DFT results

We ran r²SCAN with HSE06 band edges on a Sc3RuC4/SiGe (110) Schottky contact (remark: this method failed its lab check) and found that its Schottky barrier to the conduction band is 0.66 eV and its Schottky barrier to the valence band is 0.37 eV.
We ran r²SCAN with hybrid band edges on the Al0.9Si0.1O1.55/SiGe heterojunction (remark: a learned potential made the glass; this method failed its lab check) and found that its conduction band offset (CBO, the insulator relative to the semiconductor) is 2.174 eV and its valence band offset (VBO, hole barrier) is 4.445 eV.